DFT results

HgTiNSb [P3m1]
functional: PBE
volume: 24 Å³ per atom